Computed values

Formula; Symmetry; Case; Method; Remark; Result; experiment
Zr3NiAl2N; No. 227; temperature: 300; r²SCAN; -; "share of the heat-carrying phonons' scattering that is by four-phonon collisions at 300 K by the Boltzmann equation in r2SCAN 2.4 %; free path beyond which half of the heat is carried at 300 K by the Boltzmann equation in r2SCAN 74.8 nm"; -
Ca2Cd9Zn8; R-3m; -; r²SCAN; -; volume 19.8 Å³/atom; -
MgIn4P4Te; No. 160; temperature: 300; Boltzmann equation in PET-MAD, on a structure that the potential relaxed and DFT didn't; -; "mean lattice thermal conductivity at 300 K by the Boltzmann equation in a learned potential 18.10 W/(m K); lattice thermal conductivity in its best direction at 300 K by the Boltzmann equation in a learned potential 20.73 W/(m K); lattice thermal conductivity in its worst direction at 300 K by the Boltzmann equation in a learned potential 12.84 W/(m K); ratio of the best direction's lattice thermal conductivity to the worst's at 300 K by the Boltzmann equation in a learned potential 1.62; mean lattice thermal conductivity with one isotope of each element at 300 K by the Boltzmann equation in a learned potential 18.48 W/(m K); mean width of the phonons, as a share of their frequency, at 300 K by the Boltzmann equation in a learned potential 0.58 %"; -
yttrium chloride (YCl3); No. 167; -; r²SCAN; -; energy of formation -2.61 eV/atom; YCl3 (γ): formation enthalpy -982 kJ/mol, or -2.54 eV/atom (298 K)
CoTe3(001) slab; No. 58; no spin; r2SCAN+rVV10; -; surface energy 0.52 J/m2; -
Sr4Mg8In3Ga3Al2N16; Cm; -; r²SCAN; -; energy of formation -0.75 eV/atom; -
Al5Sb3Te3(132) slab; No. 25; -; r2SCAN+rVV10; -; surface energy 0.65 J/m2; -
OsO2; P42/mnm; (101) surface; r²SCAN; -; surface energy 1.67 J/m2; -
ScSbTe3; No. 62; -; full matrix elements in PBEsol, on HSE06's bands; not converged; hole mobility from full matrix elements 74 cm²/(V s); -
Tm2Cu(SO4)2(TeO3)2; No. 2; -; r2SCAN+U; 4f levels left out; calculated least direct gap 2.69 eV; -
Mg3Zr4N7; No. 12; -; r2SCAN+rVV10; -; volume 11.4 Å³/atom; -
FeIr7; Fm-3m; -; r²SCAN; -; "density 20.66 g/cm³; energy above competing phases -22 meV/atom; states at Fermi level 0.74 per eV per atom"; -
CaNi2O3(O2); No. 59; -; r2SCAN+U; -; calculated least direct gap 0.39 eV; -
K2ReN3; No. 63; -; r2SCAN+rVV10; -; bulk modulus 43 GPa; -
PbCdF6(01-12) slab; No. 148; -; r²SCAN; -; surface energy 0.35 J/m2; -
Cu2ZnSnSe2S2; Fmm2; -; r²SCAN; -; net moment 0.00 μB/atom; -
Na6LaSb3(101) slab; No. 71; -; r²SCAN; -; ionization energy 2.98 eV; -
KPd2Se3; No. 164; -; r2SCAN+rVV10, without spin-orbit coupling, averaged at 300 K, over all directions; -; mean hole mass 1.22 mₑ; -
silicon carbide (SiC); No. 62; -; r2SCAN, without spin-orbit coupling, over all directions; -; mean electron mass 0.40 m_e; SiC (α, P63mc): electron mass 0.6 m_e (averaged effective mass)
LiHf2S4; No. 227; -; r²SCAN; -; energy of formation -1.77 eV/atom; -
Mg3VO4; Pm-3m; start: r²SCAN; spin-polarised G0W0 from r2SCAN (with r2SCAN+U's spin-orbit coupling added); -; "band gap by G0W0 from r2SCAN with spin-orbit coupling 2.96 eV; splitting of the conduction edge between the spins by G0W0 from r2SCAN with spin-orbit coupling 0.00 eV; margin from the conduction edge up to the lowest empty d level by G0W0 from r2SCAN with spin-orbit coupling 1.85 eV"; -
Mn13Co10B6; No. 225; -; r²SCAN; the magnetic order is undecided; "largest atomic moment 3.33 μB; magnetisation 0.34 T; size of the spin polarisation at Fermi level 0.00 %; lead of parallel spins over the best other order -58 meV per magnetic atom"; -
ZnSc4N3(10-12) slab; No. 194; -; r²SCAN; -; work function 3.03 eV; -
TiTaVO6; No. 102; -; HSE; -; calculated band gap 2.42 eV; -
HgAl2SiAs4; No. 111; -; r2SCAN+rVV10; -; energy of formation -0.26 eV/atom; -
NdBN2; No. 4; -; HSE; 4f levels left out; calculated band gap 2.75 eV; -
SrTiN2; No. 129; -; r²SCAN; -; "density 4.68 g/cm³; cohesive energy 5.62 eV/atom"; -
tristrontium tungstate (Sr3WO6); No. 14; temperature: 300; r2SCAN+U; -; "lattice thermal conductivity in its best direction at 300 K by the Boltzmann equation in r2SCAN+U 1.96 W/(m K); mean lattice thermal conductivity with one isotope of each element at 300 K by the Boltzmann equation in r2SCAN+U 1.81 W/(m K); share of the heat-carrying phonons' scattering that is by four-phonon collisions at 300 K by the Boltzmann equation in r2SCAN+U 18.9 %; free path beyond which half of the heat is carried at 300 K by the Boltzmann equation in r2SCAN+U 14.0 nm; lattice thermal conductivity along a at 300 K by the Boltzmann equation in r2SCAN+U 1.73 W/(m K); lattice thermal conductivity along b at 300 K by the Boltzmann equation in r2SCAN+U 1.75 W/(m K)"; -
Ti2ReC3(10-14) slab; No. 194; -; r²SCAN; -; work function 3.47 eV; -
ZrW2N4; No. 19; temperature: 300; Boltzmann equation in PET-MAD, on a structure that the potential relaxed and DFT didn't; -; "mean lattice thermal conductivity at 300 K by the Boltzmann equation in a learned potential 42.19 W/(m K); lattice thermal conductivity in its best direction at 300 K by the Boltzmann equation in a learned potential 52.11 W/(m K); lattice thermal conductivity in its worst direction at 300 K by the Boltzmann equation in a learned potential 24.96 W/(m K); ratio of the best direction's lattice thermal conductivity to the worst's at 300 K by the Boltzmann equation in a learned potential 2.09; mean lattice thermal conductivity with one isotope of each element at 300 K by the Boltzmann equation in a learned potential 46.36 W/(m K); mean width of the phonons, as a share of their frequency, at 300 K by the Boltzmann equation in a learned potential 0.26 %"; -
MgAl2SiF12; No. 148; -; r²SCAN; -; bulk modulus 47 GPa; -
Li5Pd4Pt; No. 83; -; r²SCAN; -; "shear modulus 31 GPa; Young's modulus 82 GPa"; -